Simulation summary

Formula	Space group	System	Theory	Result
Ge2SiN4	Cc	+2.4% biaxial strain in the (001) plane, other dimensions held	DFT-PBEsol	mean distance to the nearest neighbour 1.803 Å; shortest distance from Ge to its first shell of neighbours 1.839 Å; longest distance from Ge to its first shell of neighbours 1.904 Å
ordered In0.75Ga0.25P	P-43m	(001)-plane biaxial strain: -3%, cell clamped out of plane	DFT-PBEsol	mean distance to the nearest neighbour 2.393 Å; shortest distance from P to its first shell of neighbours 2.336 Å; longest distance from P to its first shell of neighbours 2.488 Å
HfWO5	Pmn21	-3.6% [100] uniaxial strain, lateral dimensions fixed	DFT-PBE	mean distance to the nearest neighbour 1.891 Å; shortest distance from W to its first shell of neighbours 1.772 Å; longest distance from W to its first shell of neighbours 2.176 Å
ordered Cd0.5Zn0.5S0.2Te0.8	Cm	(100)-plane biaxial strain: +2%, cell clamped out of plane	DFT-PBEsol	mean distance to the nearest neighbour 2.629 Å; shortest distance from Cd to its first shell of neighbours 2.528 Å; longest distance from Cd to its first shell of neighbours 2.817 Å
CdSSe4	Pmn21	+1.6% [100] uniaxial strain, lateral dimensions fixed	r2SCAN+D3(BJ)	mean distance to the nearest neighbour 2.349 Å; shortest distance from Se to its first shell of neighbours 2.138 Å; longest distance from Se to its first shell of neighbours 2.935 Å
La2Ru6InSi3	Pmm2	+3% uniaxial strain along [001], other dimensions held	DFT-PBEsol	mean distance to the nearest neighbour 2.582 Å; shortest distance from La to its first shell of neighbours 3.170 Å
YNiC2	Amm2	-3% biaxial strain in the (001) plane, other dimensions held	DFT-r2SCAN	mean distance to the nearest neighbour 1.801 Å; shortest distance from Ni to its first shell of neighbours 1.895 Å; longest distance from Ni to its first shell of neighbours 1.954 Å
MnRh2Ge	Fm-3m	on the lattice of MnCo2Ge	DFT-PBE	mean distance to the nearest neighbour 2.482 Å; mean distance from the Rh site to its 8 nearest neighbours 2.482 Å